First-principles data

compound; symmetry; case; theory; remark; result
CdZr2N; R-3m; -; PBEsol; -; "C13 85.78 GPa; C33 210.8 GPa; C44 61.64 GPa; ħω_p (directional average) 3.944 eV; ω_p (basal plane) 4.126 eV; c-axis unscreened plasma energy 3.550 eV"
AgCuIn2S2Se2; No. 1; -; HSE06; -; calculated energy band gap 1.06 eV
ScInZr2B4; Cmmm; -; PBEsol; -; minimum optical phonon frequency ω_min at the Γ point (imaginary modes negative) 10.17 cm-1
Ga3Ru2Y; No. 191; -; r²SCAN; -; "average DOS within approximately ±0.2 eV of the Fermi level 1.025 states/eV per atom; ħω_p (directional average) 3.869 eV; ω_p (basal plane) 3.456 eV; c-axis unscreened plasma energy 4.585 eV; orientation-averaged ρλ product 12.59 10⁻¹⁶ Ω m²; in-plane ρ_0 × λ (⊥ c) 14.32 10⁻¹⁶ Ω m²"
SeOF2; Pca21; at 8 GPa; r2SCAN0; -; calculated energy band gap 5.82 eV
Ag2ZnSiSSe3; Cm; -2.4% biaxial strain in the (100) plane; r²SCAN; without LO-TO splitting; highest phonon wavenumber at q = 0 (without LO–TO splitting) 483 cm-1
Al3As4B; No. 25; -; r²SCAN; -; calculated lowest direct bandgap 1.184 eV
AlHfNaO4; No. 82; -; HSE06; -; conduction-band effective mass 0.54 mₑ
Au2SbSc; No. 139; -; r²SCAN; -; "in-plane ρ_0 × λ (⊥ c) 16.08 10⁻¹⁶ Ω m²; ρλ product along [001] 9.018 10⁻¹⁶ Ω m²"
BaBrClH; No. 6; -; PET-OMat-S (machine-learned potential); -; atomic volume 28.0 Å3/atom
Al2AsCuTe2; No. 119; -; LDA+U; -; conduction-band effective mass 0.21 mₑ
In3Ir2Mg3Ru; No. 189; -; SevenNet-l3i5 (machine-learned potential); -; incompressibility 113 GPa
Hf2RhZr; No. 123; -; r²SCAN; -; ρλ product along [001] 11.63 10⁻¹⁶ Ω m²
Sn7C; P-43m; +3% shear strain between [001] and [110]; PET-MAD-S 1.6 (machine-learned potential); without LO-TO splitting; highest phonon wavenumber at q = 0 (without LO–TO splitting) 454 cm-1
calcite calcium carbonate; No. 167; under an applied pressure of 5 GPa; SCAN; -; calculated lowest direct bandgap 5.921 eV
Pb4SSe2Te; No. 10; +0.8% (001) biaxial strain; HISS+SOC; doubtful: the gap is so narrow that the bands may be crossed or inverted; calculated energy band gap 0.12 eV